Simulation summary

We ran r²SCAN-L on the (111) surface of Na2PdH6 in Fm-3m (8.3 Å film) (remark: doubtful: it includes the strain energy of another functional's geometry) and found that its γ<sub>surf</sub> is 0.21 J m⁻².